- amorphous HfO₂ with 6.7 OH/nm², reaction O-H* + HfCp2Cl2 → O-Hf(C5H5)2Cl* + HCl (HfCp2Cl2 = dichlorobis(cyclopentadienyl)hafnium) at a full inhibitor layer of aniline (bound by aniline + OH* → C6H6N* + H2O; 4.2 per nm²), A = 1.19 nm² per cell: ωB97M-V//r²SCAN+rVV10 (remark: not checked against measurements; from a constrained structure, not a true saddle; one patch of a glass that a learned potential made) apparent activation energy relative to the separated reactants 3.41 eV, activation barrier relative to the adsorbed state 4.28 eV, increase in TS energy caused by the inhibitor, relative to the uninhibited surface, each at its best site 4.03 eV
- clean TiSi₂(001) with the C54 structure, reaction [C5H4N]* + Hf(NMe2)4 → NMe2* + [C5H4N]Hf(NMe2)3* (Hf(NMe2)4 = tetrakis(dimethylamido)hafnium) at a full inhibitor layer of pyridine (bound by pyridine → C5H4N* + H*; 3.8 per nm²), A = 1.57 nm² per cell: rev-vdW-DF2//r²SCAN+rVV10 (remark: not checked against measurements; from a constrained structure, not a true saddle; the slab has a lower form) apparent activation energy relative to the separated reactants 2.91 eV, activation barrier relative to the adsorbed state 3.51 eV
- bare W(110) slab, reaction [CH3O3S]* + Hf(NMe2)4 → NMe2* + [CH3O3S]Hf(NMe2)3* (Hf(NMe2)4 = tetrakis(dimethylamido)hafnium) at a full inhibitor layer of methanesulfonic acid (bound by MeSO3H → CH3SO3* + ½ H2; 6.1 per nm²), A = 1.48 nm² per cell: r²SCAN+rVV10 (remark: not checked against measurements; an inhibitor lifts off the surface, over an unknown barrier; from a constrained structure, not a true saddle; includes a rearrangement of the surface) apparent activation energy relative to the separated reactants 6.60 eV, activation barrier relative to the adsorbed state 7.39 eV
- amorphous Si3N4 with 4.3 NH2 and 4.3 NH per nm², reaction [C2H2O2]H* + RuO4 → [C2H2O2]ORuO2(OH)* at a full inhibitor layer of acetic acid (bound by AcOH + NH2* → C2H3O2* + NH3; 4.3 per nm²), 1.16 nm² cell: HSE06-D3(BJ)//r²SCAN+rVV10 (remark: not checked against measurements; from a constrained structure, not a true saddle; its edge-sharing tetrahedra may be unusually reactive; one patch of a glass that a learned potential made; the slab has a lower form) apparent activation energy relative to the separated reactants 0.18 eV, activation barrier relative to the adsorbed state 0.84 eV
- amorphous SiO₂ with 4.1 OH/nm², reaction O-H* + MoCl5 → O-MoCl4* + HCl at a full inhibitor layer of trimethoxy(propyl)silane (bound by Si(nPr)(OMe)3 + H* → SiC5H13O2* + CH4O; 2.8 per nm²), less one molecule per cell,, A = 1.45 nm² per cell: optB88-vdW//r²SCAN+rVV10 (remark: not checked against measurements; one patch of a glass that a learned potential made; the slab has a lower form) apparent activation energy relative to the separated reactants -0.31 eV, activation barrier relative to the adsorbed state 1.04 eV, increase in TS energy caused by the inhibitor, relative to the uninhibited surface, each at its best site 0.31 eV, reaction energy before product desorption, relative to the separated reactants -0.51 eV, ΔEr for non-interacting reactants going to non-interacting products -0.16 eV
- Cu2O(100) with 5.6 bridging OH per nm² (a model of copper's native oxide), reaction [C6H6N]* + Ru(EtCp)2 → EtCp* + [C6H6N]Ru(EtCp) (Ru(EtCp)2 = bis(ethylcyclopentadienyl)ruthenium) at a full inhibitor layer of aniline (bound by aniline + OH* → C6H6N* + H2O; 4.2 per nm²), 1.43 nm² cell: r²SCAN+rVV10 (remark: not checked against measurements; a surface atom is drawn up, over an unknown barrier; from a constrained structure, not a true saddle) apparent activation energy relative to the separated reactants 4.77 eV, activation barrier relative to the adsorbed state 5.47 eV
- clean TiN(100), reaction [C2F3O2]* + Ru(EtCp)2 → EtCp* + [C2F3O2]Ru(EtCp)* (Ru(EtCp)2 = bis(ethylcyclopentadienyl)ruthenium) at a full inhibitor layer of CF3COOH (bound by CF3COOH → C2O2F3* + ½ H2; 5.6 per nm²), less one molecule per cell,, A = 1.78 nm² per cell: r²SCAN+rVV10 (remark: not checked against measurements; a lower path may exist; from a constrained structure, not a true saddle) apparent activation energy relative to the separated reactants 4.35 eV, activation barrier relative to the adsorbed state 5.04 eV
- OSG (SiCOH) with two methyl groups per three Si atoms (modeled as Si₂₇C₁₈O₄₅H₅₄), reaction Si-O + HCl → Si-Cl + H-O of one molecule with one Si-O bond, attack on Si bonded to 3 O and 1 C, cleaving one 1.63 Å bond to O that bridges 2 Si at 140°, site chosen for low TS energy: rev-vdW-DF2 on r²SCAN+rVV10 geometries (remark: barely checked against measurements; the glass is a bond-switching model; probably about 0.2 eV too low, to judge by coupled cluster on molecules) ETS (vs. free gas + empty glass) 0.78 eV, barrier to reaction from the molecule's energetically most favourable state beside the bond 1.11 eV
- bare Ru(0001) slab, reaction Ru(tmm)(CO)3 → C7H5O3Ru* + H* (by C-H scission; Ru(tmm)(CO)3 = tricarbonyl(trimethylenemethane)ruthenium) at a full inhibitor layer of 1,3-dimethylimidazol-2-ylidene (bound by IMe → C5H7N2* + ½ H2; 3.8 per nm²), A = 1.57 nm² per cell: optB88-vdW//r²SCAN+rVV10 (remark: not checked against measurements; from a constrained structure, not a true saddle) apparent activation energy relative to the separated reactants 3.76 eV, activation barrier relative to the adsorbed state 4.40 eV, increase in TS energy caused by the inhibitor, relative to the uninhibited surface, each at its best site 6.48 eV
- Si-rich a-SiN:H with 13 at.% H (Si₅₂N₅₆H₁₆ model), reaction Si-N + HF → Si-F + H-N of one molecule with one Si-N bond, at one 1.79 Å bond picked for a low product, with the attacked Si bonded to 3 N and 1 Si, and the leaving N to 3 Si at angles of 111° and 128° to the bond: rev-vdW-DF2 on r²SCAN+rVV10 geometries (remark: barely checked against measurements; the glass is a bond-switching model; probably about 0.2 eV too low, to judge by coupled cluster on molecules; the highest of 2 saddles) ETS (vs. free gas + empty glass) 0.14 eV, barrier to reaction from the molecule's energetically most favourable state beside the bond 0.35 eV
- amorphous CaMgSi2O6, reaction Mg-O + H2O → Mg-OH + H-O of one molecule with one Mg-O bond, mean over 3 typical bonds: r²SCAN on r²SCAN+rVV10 geometries (remark: barely checked against measurements; a learned potential made the glass; probably about 0.2 eV too low, to judge by coupled cluster on molecules; the search is unsure in glasses with a metal; at some sites the attacked bond doesn't fully break) ETS (vs. free gas + empty glass) 1.00 eV
- OSG (SiCOH) with one methyl group per three Si atoms (modeled as Si₃₀C₁₀O₅₅H₃₀), reaction Si-O + NH3 → Si-NH2 + H-O of one molecule with one Si-O bond, one typical bond, r = 1.62 Å, θ(Si–O–Si) = 137°, nearest neighbors of attacked Si: 4 O, of leaving O: 2 Si: rev-vdW-DF2 on r²SCAN+rVV10 geometries (remark: barely checked against measurements; the glass is a bond-switching model; probably about 0.2 eV too low, to judge by coupled cluster on molecules) ETS (vs. free gas + empty glass) 1.58 eV, barrier to reaction from the molecule's energetically most favourable state beside the bond 1.80 eV
- amorphous MoO₃ slab with a surface OH density of 4.1 per nm², modeling the native oxide on molybdenum, reaction O-H* + MoCl5 → O-MoCl4* + HCl at a full inhibitor layer of ethanol (bound by EtOH + OH* → C2H5O* + H2O; 3.4 per nm²), A = 1.46 nm² per cell: HSE06-D3(BJ)//r²SCAN+rVV10 (remark: not checked against measurements; from a constrained structure, not a true saddle; one patch of a glass that a learned potential made; the products lie above the transition state) apparent activation energy relative to the separated reactants -0.38 eV, increase in TS energy caused by the inhibitor, relative to the uninhibited surface, each at its best site -0.26 eV
- amorphous Al₂O₃ with 7.2 OH/nm², reaction [C2H5O]* + Mo(cht)(CO)3 → [C2H5O]Mo(cht)(CO)2* + CO (Mo(cht)(CO)3 = tricarbonyl(cycloheptatriene)molybdenum) at a full inhibitor layer of ethanol (bound by EtOH + OH* → C2H5O* + H2O; 5.4 per nm²), less one molecule per cell,, A = 1.11 nm² per cell: rev-vdW-DF2//r²SCAN+rVV10 (remark: not checked against measurements; a spectator ligand has slipped on or left its metal; from a constrained structure, not a true saddle; one patch of a glass that a learned potential made; the slab has a lower form) apparent activation energy relative to the separated reactants 0.69 eV, activation barrier relative to the adsorbed state 1.53 eV
- bare Cu(111) slab, reaction C3H7Cl2Si* + H2O → C3H8Cl2Si + OH* at a full inhibitor layer of trichloro(propyl)silane (bound by Si(nPr)Cl3 → SiC3H7Cl2* + Cl*; 2.0 per nm²), A = 1.48 nm² per cell: r²SCAN+rVV10 (remark: this method missed its lab check on layers' densities and losses) apparent activation energy relative to the separated reactants 0.80 eV, reaction energy before product desorption, relative to the separated reactants 0.07 eV, ΔEr for non-interacting reactants going to non-interacting products 0.85 eV, energy cost of desorbing the volatile by-product 0.78 eV
- bare Mo(110), reaction GaMe3 → GaMe2* + Me* (GaMe3 = trimethylgallium) at a full inhibitor layer of butanethiol (bound by BuSH → C4H9S* + ½ H2; 5.9 per nm²), less one molecule per cell,, 1.54 nm² cell: r²SCAN+rVV10 (remark: not checked against measurements; the top may be a constrained point on the way into the layer) apparent activation energy relative to the separated reactants 0.33 eV
- amorphous TiO₂ with 4.1 OH/nm², reaction [C5H7O2]* + MoCl5 → Cl* + [C5H7O2]MoCl4* at a full inhibitor layer of acetylacetone (enol) (bound by Hacac + OH* → C5H7O2* + H2O; 2.0 per nm²), A = 1.46 nm² per cell: r²SCAN+rVV10 (remark: not checked against measurements; from a constrained structure, not a true saddle; one patch of a glass that a learned potential made; the constraint may raise the top) apparent activation energy relative to the separated reactants -0.59 eV, activation barrier relative to the adsorbed state 0.30 eV
- amorphous Ta2O5, reaction Ta-O + NH3 → Ta-NH2 + H-O of one molecule with one Ta-O bond, at one 2.04 Å bond picked for a low transition state, with the attacked Ta bonded to 6 O, and the leaving O to 2 Ta at an angle of 159° to the bond: r²SCAN+rVV10 (remark: barely checked against measurements; a learned potential made the glass; other bonds change too; probably about 0.2 eV too low, to judge by coupled cluster on molecules; the search is unsure in glasses with a metal; the attacked bond doesn't fully break; includes a lasting rearrangement of the glass; a higher saddle may lie on the way) ETS (vs. free gas + empty glass) -0.05 eV
- amorphous HfSiO4, reaction Hf-O + H2O → Hf-OH + H-O of one molecule with one Hf-O bond, at one 1.98 Å bond picked as typical, with the attacked Hf bonded to 6 O, and the leaving O to 1 Si and 1 Hf at an angle of 134° to the bond: r²SCAN on r²SCAN+rVV10 geometries (remark: barely checked against measurements; a learned potential made the glass; other bonds change too; probably about 0.2 eV too low, to judge by coupled cluster on molecules; the search is unsure in glasses with a metal; the attacked bond doesn't fully break) ETS (vs. free gas + empty glass) 0.66 eV